Formula & Case & Functional & Result \\
\hline
α-Al₂O₃ & platinum-on-aluminum substitution, charge state +2, total spin 1/2, approximate point group C1 & r2SCAN on HSE06 geometries & net unpaired spin on all aluminum atoms combined 0.00 electrons; net unpaired spin on all oxygen atoms combined 0.66 electrons; net unpaired spin on all platinum atoms combined 0.34 electrons \\
2H-AlN & oxygen-on-nitrogen substitution complexed with a zinc-on-aluminum substitution, q = +1, S = 1/2, approximate Cs symmetry & r2SCAN on HSE06 geometries & net unpaired spin on all aluminum atoms combined 0.00 electrons; net unpaired spin on all nitrogen atoms combined 0.94 electrons; net unpaired spin on all oxygen atoms combined 0.00 electrons; net unpaired spin on all zinc atoms combined 0.06 electrons \\